Y4Ir2Pd in R-3m, (0001) surface, 15.6 Å film | r2SCAN+SOC (remark: doubtful: it includes the strain energy of another functional's geometry) | specific surface energy 1.0 J m-2
Ni₃Ga₂Al(110) surface in P4/mmm, #123, 6.1 Å thick layer | r²SCAN | specific surface energy 1.4 J m-2